DFT (r2SCAN) predicts that CoNi2Pt [P4/mmm, No. 123] has a volume of 12.0 Å³ per atom.

hybrid DFT (HSE06) predicts that MgBe2Cl6 [Pbcn] has a volume of 21.9 Å³ per atom.